Simulation summary

formula & case & theory & effective coordination number of N & mean bond length of N [Å] \\
\hline
zinc-blende-type AlN alloyed with Ga and Lu at cation fractions of 4.17% and 4.17%, respectively & zero pressure, one Al$_{44}$Ga$_{2}$Lu$_{2}$N$_{48}$ SQS & r²SCAN+rVV10 & 3.9 & 1.901 \\